FeMn3Ni3 [R3m], on the lattice of FePt3Ni3 / GGA-PBEsol / D(E) averaged from about 0.2 eV below to about 0.2 eV above E<sub>F</sub>: 1.344 states/eV per atom / spin polarisation near the Fermi level: -1.07 % / maximum site-projected spin moment: 3.117 μ_B
Sc<sub>2</sub>FeC<sub>2</sub> [C2/m] / GGA-PBEsol / D(E) averaged from about 0.2 eV below to about 0.2 eV above E<sub>F</sub>: 0.583 states/eV per atom / spin polarisation near the Fermi level: 15.09 % / maximum site-projected spin moment: 0.543 μ_B
CaCu3PdZn2 [Fmm2], +1.6% biaxial strain in the (001) plane, other dimensions held / r²SCAN (remark: doubtful) / D(E) averaged from about 0.2 eV below to about 0.2 eV above E<sub>F</sub>: 0.341 states/eV per atom
UPd2Al3 [P6/mmm] / HISS (remark: not the ground state) / D(E) averaged from about 0.2 eV below to about 0.2 eV above E<sub>F</sub>: 0.307 states/eV per atom / spin polarisation near the Fermi level: -17.24 % / maximum site-projected spin moment: 2.587 μ_B; vs experimental value: ordered moment 0.85 μB (hexagonal, for U)
Ni<sub>5</sub>GaP [P4/mmm] / AM05 / D(E) averaged from about 0.2 eV below to about 0.2 eV above E<sub>F</sub>: 0.183 states/eV per atom
TaAsSe [P4/nmm] / HSE / D(E) averaged from about 0.2 eV below to about 0.2 eV above E<sub>F</sub>: 0.437 states/eV per atom
Ir<sub>2</sub>Co<sub>3</sub>PtAl<sub>2</sub> [Pmmm], -0.5% biaxial strain in the (001) plane / r²SCAN / D(E) averaged from about 0.2 eV below to about 0.2 eV above E<sub>F</sub>: 0.485 states/eV per atom / spin polarisation near the Fermi level: -39.32 % / maximum site-projected spin moment: 1.973 μ_B / strain energy: 0.646 meV per atom / direction-averaged in-plane stress σ<sub>ip</sub> (positive for tension): -1.440 GPa
AuSn4InSb4 [P2], at 3 GPa / HSE / D(E) averaged from about 0.2 eV below to about 0.2 eV above E<sub>F</sub>: 0.416 states/eV per atom
Nb3Al [P4/mmm] / HSE / D(E) averaged from about 0.2 eV below to about 0.2 eV above E<sub>F</sub>: 0.430 states/eV per atom
Hf<sub>6</sub>AlGaN [P3m1], on the lattice of Hf6InGaN / r²SCAN / D(E) averaged from about 0.2 eV below to about 0.2 eV above E<sub>F</sub>: 0.817 states/eV per atom
Ni3CuAl4 [P2/m] / r²SCAN / D(E) averaged from about 0.2 eV below to about 0.2 eV above E<sub>F</sub>: 0.312 states/eV per atom
CaLa<sub>2</sub>Ag<sub>6</sub> [P6/mmm], -0.8% uniaxial strain along [11-20] / r2SCAN+SOC / D(E) averaged from about 0.2 eV below to about 0.2 eV above E<sub>F</sub>: 0.713 states/eV per atom
strontium subnitride (Sr<sub>2</sub>N) [R-3m], on the lattice of Ba2N / optB88-vdW / D(E) averaged from about 0.2 eV below to about 0.2 eV above E<sub>F</sub>: 0.315 states/eV per atom / avg. Fermi velocity v<sub>F</sub>: 4.908 10⁵ m/s
Hg<sub>2</sub>Sn<sub>2</sub>STe<sub>3</sub> [Pmmm] / r²SCAN / D(E) averaged from about 0.2 eV below to about 0.2 eV above E<sub>F</sub>: 0.348 states/eV per atom
Nb3Ru3Ge2Si [P31m] / r²SCAN / D(E) averaged from about 0.2 eV below to about 0.2 eV above E<sub>F</sub>: 0.575 states/eV per atom
PdCoAuIn [Pmmm] / vdW-DF-cx / D(E) averaged from about 0.2 eV below to about 0.2 eV above E<sub>F</sub>: 1.015 states/eV per atom / avg. Fermi velocity v<sub>F</sub>: 1.935 10⁵ m/s / spin polarisation near the Fermi level: -74.41 % / maximum site-projected spin moment: 1.164 μ_B
TiNi<sub>4</sub>Au [F-43m], at 10 GPa / SCAN / D(E) averaged from about 0.2 eV below to about 0.2 eV above E<sub>F</sub>: 0.583 states/eV per atom
Mg<sub>4</sub>Pd<sub>3</sub>In [P4/mmm] / r²SCAN / D(E) averaged from about 0.2 eV below to about 0.2 eV above E<sub>F</sub>: 0.320 states/eV per atom
TaRh [P4/mmm] / HSE / D(E) averaged from about 0.2 eV below to about 0.2 eV above E<sub>F</sub>: 0.578 states/eV per atom / avg. Fermi velocity v<sub>F</sub>: 8.192 10⁵ m/s
Zr2AgNi3In2 [P-4m2] / r2SCAN+SOC / D(E) averaged from about 0.2 eV below to about 0.2 eV above E<sub>F</sub>: 0.634 states/eV per atom
Sn6SiGe3 [Imm2], at 1 GPa / DFT-LDA / D(E) averaged from about 0.2 eV below to about 0.2 eV above E<sub>F</sub>: 0.109 states/eV per atom
SrCuMnGe<sub>2</sub> [I-4m2] / vdW-DF / D(E) averaged from about 0.2 eV below to about 0.2 eV above E<sub>F</sub>: 0.497 states/eV per atom / spin polarisation near the Fermi level: -5.45 % / maximum site-projected spin moment: 3.254 μ_B
Au6Si [R-3m] / r²SCAN / D(E) averaged from about 0.2 eV below to about 0.2 eV above E<sub>F</sub>: 0.271 states/eV per atom
Nb<sub>3</sub>W<sub>5</sub> [Im-3m] / r²SCAN / D(E) averaged from about 0.2 eV below to about 0.2 eV above E<sub>F</sub>: 0.454 states/eV per atom
ScTaCoSi<sub>2</sub> [C2/m], +2% biaxial strain in the (010) plane / MS-B86bl / D(E) averaged from about 0.2 eV below to about 0.2 eV above E<sub>F</sub>: 0.675 states/eV per atom
W<sub>2</sub>VSe<sub>4</sub>Te<sub>2</sub> [P3m1] / rVV10 / D(E) averaged from about 0.2 eV below to about 0.2 eV above E<sub>F</sub>: 0.238 states/eV per atom / spin polarisation near the Fermi level: -12.93 % / maximum site-projected spin moment: 0.847 μ_B
Y<sub>5</sub>ScAl<sub>2</sub>O<sub>2</sub> [Amm2] / r²SCAN / D(E) averaged from about 0.2 eV below to about 0.2 eV above E<sub>F</sub>: 0.705 states/eV per atom
PdPtTi<sub>2</sub> [Pm] / r²SCAN / D(E) averaged from about 0.2 eV below to about 0.2 eV above E<sub>F</sub>: 0.884 states/eV per atom / avg. Fermi velocity v<sub>F</sub>: 3.403 10⁵ m/s
HfCuGa [P-62m] / r2SCAN+SOC / D(E) averaged from about 0.2 eV below to about 0.2 eV above E<sub>F</sub>: 0.256 states/eV per atom
IrCo<sub>3</sub> [Pm-3m] / r2SCAN+SOC (remark: doubtful) / D(E) averaged from about 0.2 eV below to about 0.2 eV above E<sub>F</sub>: 0.842 states/eV per atom
Mn4NiAl5 [P4/mmm], +2% biaxial strain in the (100) plane / r²SCAN / D(E) averaged from about 0.2 eV below to about 0.2 eV above E<sub>F</sub>: 0.514 states/eV per atom / spin polarisation near the Fermi level: -21.04 % / maximum site-projected spin moment: 2.981 μ_B / strain energy: 8.546 meV per atom / direction-averaged in-plane stress σ<sub>ip</sub> (positive for tension): 4.798 GPa
Nb<sub>3</sub>Cr [C2/m] / r2SCAN-L / D(E) averaged from about 0.2 eV below to about 0.2 eV above E<sub>F</sub>: 1.036 states/eV per atom / avg. Fermi velocity v<sub>F</sub>: 4.022 10⁵ m/s